DFT results

Compound, Symmetry, System, Theory, Result
TaCo4Ga3, No. 139, -, DFT-r2SCAN, cell volume per atom 12.3 Å^3/atom
Al4NAs3, No. 5, -, BEEF-vdW, density of states N(E) averaged over approximately E_F ± 0.4 eV 0.139 states/eV per atom
Mg2WO5, No. 63, "N_O (3-fold site), 1 out of 30", SCAN+rVV10, total spin magnetic moment of the cell 1 Bohr magnetons; largest single-site spin moment (m_max) 0.565 Bohr magnetons
TiAlNb2C4, C2/m, -, DFT-PBEsol, cell volume per atom 10.4 Å^3/atom